Simulation summary

zinc blende ZnO was studied in HSE06, where its computed lowest direct band-gap energy E_dir equals 2.349 eV. When it is measured, the band gap is 3.27 eV (zinc blende).

Within GGA-PBEsol, Cd2MgO3 in P-3m1, #164 is found to have a computed lowest direct band-gap energy E_dir of 0.613 eV.

Within mBEEF, Cs3SeO4H in P-43m, #215 is found to have a computed lowest direct band-gap energy E_dir of 2.964 eV.

HgSnTeSe in Cm, #8 was studied in LDA, where its computed lowest direct band-gap energy E_dir equals 0.867 eV.

Ga3Al4P6As in R3m (on the lattice of Ga3Al4P6Sb) was studied in HSE06, where its computed lowest direct band-gap energy E_dir equals 2.238 eV.

Within DD-r²SCANH+SOC, zirconium nitride bromide in R-3m, #166 is found to have a computed lowest direct band-gap energy E_dir of 3.527 eV.

InGa2Te2Se in Cm (+1.5% biaxial strain in the (001) plane) was studied in TASK, where its computed lowest direct band-gap energy E_dir equals 1.853 eV.

Cd4MgSe4Te in Imm2 was studied in HSE06, where its computed lowest direct band-gap energy E_dir equals 1.557 eV.